Computed values

PBEsol run on ZrV5C6 in P4/mmm (remark: without LO-TO splitting) finished: highest phonon wavenumber at q = 0 (without LO–TO splitting) = 734 cm-1
PET-OMat-S (machine-learned potential) run on Sn5Ge4Pb3 in Cm (remark: without LO-TO splitting) finished: highest phonon wavenumber at q = 0 (without LO–TO splitting) = 209 cm-1
PBEsol run on BeHgMg2Se4 in R3m (remark: without LO-TO splitting) finished: highest phonon wavenumber at q = 0 (without LO–TO splitting) = 513 cm-1
PBEsol run on NaZnP in P-6m2 (remark: without LO-TO splitting) finished: highest phonon wavenumber at q = 0 (without LO–TO splitting) = 351 cm-1
LDA run on In4NP2Sb in P-4m2 (remark: without LO-TO splitting) finished: highest phonon wavenumber at q = 0 (without LO–TO splitting) = 393 cm-1
GFN1-xTB (tight binding) run on Sn6Si3Ge in R3m (remark: without LO-TO splitting) finished: highest phonon wavenumber at q = 0 (without LO–TO splitting) = 373 cm-1
LDA run on Ba2CdSeO6 in Fm-3m (remark: without LO-TO splitting) finished: highest phonon wavenumber at q = 0 (without LO–TO splitting) = 686 cm-1
PBEsol run on Sr2CdAsSb in Cmc21, (010)-plane biaxial strain: +1% (remark: without LO-TO splitting) finished: highest phonon wavenumber at q = 0 (without LO–TO splitting) = 164 cm-1